Compound; System; Theory; Remark; ΔBE (Si 2p, same atom, with defect minus without) [eV]
4H-SiC(1-100)/SiO2 interface structure; "Si atom (bonded to 3 C at 1.83 to 1.88 Å and 1 Si at 2.25 Å; bonded to the added Si; 1.3 Å into the 4H-SiC from the interface) at Si on C's site (charge 0; 0.2 Å into the amorphous SiO2 from the interface) in a stack"; HSE06 ΔSCF; "atoms' shifts narrowly missed their lab check; one small model of the interface; the frozen core made Si's shifts 12% too large in test molecules"; -0.56